Bi2Mg10Te7 (C2, monoclinic), light: 520, lifetime: 1, gap: HSE06, bands: semilocal, hole mobility: 15 by a device simulation on DFT inputs (remark: with an input set by hand) -> hole mobility (μh) of the cell's absorber 15.0 cm² V⁻¹ s⁻¹